bare Mo(110) versus amorphous SiO2 with 4.1 OH per nm², initial uptake of Mo(CO)6 after the inhibitor C6H6 (100 Pa; a layer with a one-molecule gap in each cell wherever it stays), precursor at 10 Pa by transition-state theory on rev-vdW-DF2//r²SCAN+rVV10 (no better than guessing on published processes) (remark: this method missed its lab check on sticking probabilities; first steps on ideal surfaces, not a film's selectivity; one patch of a glass that a learned potential made; the slab has a lower form; this approach missed its lab check on selectivity; uptake on Mo(110) may be too high) => log10 of the ratio of the uptake rate on Mo(110) to that on SiO2 at 150 °C 11.6, log10 of the ratio of the uptake rate on Mo(110) to that on SiO2 at 250 °C 10.3, log10 of the ratio of the uptake rate on Mo(110) to that on SiO2 at 350 °C 9.3